Calculated properties

Formula & Method & Remark & G_ads (harmonic), 10 Pa, 200 °C [eV] & G_ads (harmonic), 10 Pa, 300 °C [eV] & G_ads (harmonic), 10 Pa, 400 °C [eV] \\
\hline
BH₂Br adsorbed on the Mo(110) surface & RPBE//rev-vdW-DF2 & the same calculation in rev-vdW-DF2 missed its lab check on binding energies; some starts fell apart, so it may be short-lived & -0.88 & -0.62 & -0.36 \\